| compound | system | method | remark | result |
|---|---|---|---|---|
| amorphous HfO2 with 6.7 OH per nm² | reaction O-H* + acetone → O-(acetone·H)*, 1.19 nm² cell | rev-vdW-DF2//r²SCAN+rVV10 | not checked against measurements; includes a surface proton's move; one patch of a glass that a learned potential made | ΔE_r for forming the adsorbed products from the non-interacting reactants -0.46 eV |
| clean TiN(100) surface | reaction Co(CO)3(NO) → O* + C3CoNO3*, in-plane cell area 1.16 nm² | r²SCAN+rVV10 | its electronic state is in doubt; other bonds change too | d_TS(N–O) of the bond cleaved in the reaction 1.90 Å; lower bound on ν_imag of the transition state 498 cm⁻¹; zero-point energy difference between the transition state and the separated reactants -0.08 eV |
| a-SiO2 slab with 4.1 surface OH per nm² | reaction Ru(tmm)(CO)3 → Ru(tmm)(CO)2* + CO (Ru(tmm)(CO)3 = tricarbonyl(trimethylenemethane)ruthenium) at a full inhibitor layer of 1,3-diisopropylimidazol-2-ylidene (bound by IiPr + H* → C9H17N2*; 0.7 per nm²), in-plane cell area 1.45 nm² | rev-vdW-DF2//r²SCAN+rVV10 | not checked against measurements; an unconfirmed saddle; one patch of a glass that a learned potential made; the slab has a lower form | apparent activation energy relative to the separated reactants 1.13 eV; activation barrier relative to the adsorbed state 1.73 eV; E_TS(inhibited) − E_TS(uninhibited), each at its best site 0.04 eV |
| clean Ru(0001) | reaction SiH(NMe2)3 → Si(NMe2)3* + H* (SiH(NMe2)3 = tris(dimethylamino)silane) at a full inhibitor layer of butanethiol (bound by BuSH → C4H9S* + ½ H2; 5.7 per nm²), in-plane cell area 1.57 nm² | rev-vdW-DF2//r²SCAN+rVV10 | not checked against measurements; from a constrained structure, not a true saddle; the inhibitors move aside, over an unknown barrier | apparent activation energy relative to the separated reactants 5.74 eV; activation barrier relative to the adsorbed state 6.20 eV |
| clean W(110) | reaction [C6H12BO2]* + HfCl4 → Cl* + [C6H12BO2]HfCl3* at a full inhibitor layer of pinacolborane (bound by HBpin → BC6H12O2* + ½ H2; 2.7 per nm²), 1.48 nm² supercell, gas pressure 10 Pa | transition-state theory on optB88-vdW//r²SCAN+rVV10 | not checked against measurements; from a constrained structure, not a true saddle; the top may be a constrained point on the way into the layer; with estimated vibrations | log10(r_net / s⁻¹) per site at 150 °C, competing reactions neglected -23.6; log10(r_net / s⁻¹) per site at 250 °C, competing reactions neglected -19.2; log10(r_net / s⁻¹) per site at 350 °C, competing reactions neglected -16.3 |
| bare Cu(111) | reaction [C6H6N]* + Ru(dmpd)2 → dmpd* + [C6H6N]Ru(dmpd) (Ru(dmpd)2 = bis(2,4-dimethylpentadienyl)ruthenium) at a full inhibitor layer of aniline (bound by aniline → C6H6N* + ½ H2; 5.4 per nm²), 1.48 nm² cell | r²SCAN+rVV10 | not checked against measurements; a surface atom is drawn up, over an unknown barrier; an inhibitor lifts off the surface, over an unknown barrier; from a constrained structure, not a true saddle | apparent activation energy relative to the separated reactants 3.28 eV; activation barrier relative to the adsorbed state 3.79 eV |